Calculated properties

Calculations on GdFe4B (space group P6/mmm, #191) with DFT (r2SCAN) yield a mean on site force constant (Gd) of 132 N/m, a mean on site force constant (Fe) of 163 N/m and a mean on site force constant (B) of 158 N/m. With DFT (r2SCAN), we obtain for LaGaIrO6 (space group P-31c, #163) (600 K) a lattice thermal conductivity (a) of 2.1 W/(m K), a lattice thermal conductivity (b) of 2.1 W/(m K) and a lattice thermal conductivity (c) of 1.8 W/(m K).